Ti2TaSn in P42/mmc, neutral Ta-on-Sn antisite, 32-atom cell | r2SCAN meta-GGA | electronic DOS in a window of about ±0.4 eV centered on the Fermi energy 1.186 states/eV per atom
NiAl in I41/amd, Pt substituting for Ni, 1 in 18 | r2SCAN meta-GGA | electronic DOS in a window of about ±0.4 eV centered on the Fermi energy 0.261 states/eV per atom
TiRhCu4 in F-43m, neutral rhodium vacancy defect (Vac(Rh)), 24 atoms per supercell | DFT (PBEsol) | electronic DOS in a window of about ±0.4 eV centered on the Fermi energy 0.618 states/eV per atom
Mn4CuAl5 in P4/mmm | N12 | electronic DOS in a window of about ±0.4 eV centered on the Fermi energy 0.571 states/eV per atom | near-E_F spin polarization -29.01 % | maximum local spin moment 2.244 μ_B
ZrRhAu in I4mm, substitutional manganese impurity at the rhodium site (Mn(Rh)), 1 of 9 replaced | DFT (PBEsol) | electronic DOS in a window of about ±0.4 eV centered on the Fermi energy 0.583 states/eV per atom | near-E_F spin polarization -12.37 % | total magnetization of the cell 4.522 μ_B | maximum local spin moment 3.828 μ_B
Ti6Al2P in P-62m, neutral antisite aluminum on the titanium sublattice (Al(Ti)) (14-fold site), 54 atoms per supercell | HISS | electronic DOS in a window of about ±0.4 eV centered on the Fermi energy 0.500 states/eV per atom
Ti2N (dititanium nitride) in P-3m1, substitutional carbon impurity at the nitrogen site (C(N)), 1 of 9 replaced | HSE06 hybrid DFT | electronic DOS in a window of about ±0.4 eV centered on the Fermi energy 0.573 states/eV per atom
Sc3Ni7B2 in C2/m, neutral nitrogen in an interstitial position (N(i)), 36 atoms per supercell | DFT (PBEsol) | electronic DOS in a window of about ±0.4 eV centered on the Fermi energy 0.548 states/eV per atom